Calculated properties

We ran hybrid DFT (HSE06) on the (010) surface of HgGa2Se2 (space group C2/m) (9.3 Å film) (remark: doubtful: it includes the strain energy of another functional's geometry) and found that its surface energy γ is 0.48 J m-2.